Calculated properties

Within G0W0@PBEsol, ScAl₂Ge₂ [No. 164] (start: PBEsol) is found to have an excited-electron lifetime at 2 eV from one-shot GW on top of PBEsol of 3.5 fs, a PBEsol+G₀W₀ inelastic mean free path (IMFP) of 2 eV electrons of 1.7 nm, a hole lifetime at 2 eV (G0W0 on PBEsol) of 14.3 fs, a hole λ_inel (2 eV, G₀W₀ on PBEsol) of 8.3 nm and a PBEsol+G₀W₀ inelastic mean free path (IMFP) of 5 eV electrons of 0.8 nm.